Task: estimate the DFT (r2SCAN) result for In3Ga3AsSb5 [Pmm2] (remark: doubtful).
Answer: 193 nm refractive index 0.638

Q: What does M06-SX give for Hf4Rh4Sb3As [P-43m] (on the lattice of Ti4Rh4Sb3As)?
A: The computed minimum direct band gap is 1.761 eV.

Q: What does DFT (r2SCAN) give for Cr6N [P-31m]?
A: The electronic density of states near the Fermi level (within about 0.2 eV) is 1.052 states/eV per atom.

Q: What does hybrid DFT (HSE06) give for CsScH2P2O8 [P2_1/c] (+1.5% uniaxial strain along [100]) (remark: doubtful)?
A: The m_e* is 8.01 m_e.

Q: What does DFT (r2SCAN) give for aluminum sulfide [I4_1md]?
A: The m_e* is 0.43 m_e.

Task: estimate the rev-vdW-DF2 result for SnFBr [C2/m].
Answer: d_avg (Sn site to first-shell neighbours) 2.204 Å

Q: What does AM05 give for BaCaTaNbO6 [F-43m] (+1% uniaxial strain along [001])?
A: The computed E_g is 0.00 eV.

Q: What does r2SCAN+rVV10 give for Nb3VCr2Co2 [Cmmm]?
A: The cell volume per atom is 13.6 Å³/atom.